hydroxylated wurtzite ZnO(0001) (5.6 bridging OH/nm²), surface O atom (bonded to 3 Zn, and to Ga of the adsorbate; level with the adsorbate-free surface's top heavy atom) beside the adsorbed product of the step O-H* + GaEt3 → O-GaEt2* + C2H6, 0.92 nm⁻² coverage by r2SCAN ΔSCF on r2SCAN+rVV10 geometries (remark: its lab check passed, but had no case like this; the slab has an unscreened polarization field; the product may have lower forms) => final-state (screening) contribution to the O 1s binding energy shift from the substrate line 0.02 eV